DFT results

PBE+D3 run on InGaSe2 (space group R3m) finished: orientationally averaged effective hole mass (harmonic average) = 0.122 mₑ
HSE06@PBE run on IInTe, nanosheet finished: theoretical widest band gap in the vicinity of the Fermi level = 2.745 eV, theoretical energy gap between occupied and unoccupied states = 2.745 eV
MS2 run on Ge₄SSe₃, nanosheet finished: ionization energy = 4.34 eV
r²SCAN run on CuNi (space group C2/m, #12), (110) surface, 4.7 Å thick film finished: theoretical E_g = 0.00 eV